Crystal & Space group & System & Method & Energy relative to the C2 ordering with 67% unlike pairs [meV per atom] \\
\hline
Ge2O6Sn & P1 & P1 atomic arrangement with 67% mixed pairs & optB88-vdW & -0.028 \\